BiSbSe2Br2 in P21/m by GLLB-SC => theoretical direct band gap 2.454 eV
ordered GaSe0.625S0.375 in Cm by HSE06@PBE => theoretical energy band gap 1.99 eV